DFT results

Formula	Case	Functional	Remark	Initial-state Zn 1s binding-energy shift (relative to its element's mean in the defect-free film) [eV]	Initial-state Zn 1s binding-energy shift (relative to the same atom without the defect) [eV]
amorphous In-Ga-Zn oxide (In:Ga:Zn = 5:1:6)	Zn atom (bonded to 5 O; to 4 O without the defect; 2.54 Å from the defect) at interstitial H (charge -1; as a hydroxyl; nearest metals Zn at 2.4 Å, Zn at 2.5 Å, Zn at 2.5 Å, Ga at 2.7 Å and In at 2.8 Å)	r2SCAN	not checked against measurements; a learned potential made the glass; it may ionize in a larger cell; metals trap two of the electrons, and in HSE06 such forms are almost never as stable as charge +1; includes a lasting rearrangement of the glass; without the cell's charged background, about 0.2 eV higher per unit of positive charge; with the core hole its sign may differ	-0.21	0.00